Computed values

crystal & case & method & remark & log10(equilibrium coverage) of the molecularly adsorbed species at 250 °C, as a fraction of sites and with reactions neglected \\
\hline
amorphous SiO2 with 4.1 OH per nm² & tricarbonyl(cycloheptatriene)molybdenum adsorbed on a full inhibitor layer of butylphosphonic acid (bound by BuPO3H2 + OH* → PC4H10O3* + H2O; 3.4 per nm²), less one molecule per cell,, 1.45 nm² cell, gas at 10 Pa & transition-state theory on HSE06-D3(BJ)//r2SCAN+rVV10 & not checked against measurements; one patch of a glass that a learned potential made; the slab has a lower form; with estimated vibrations & -8.0 \\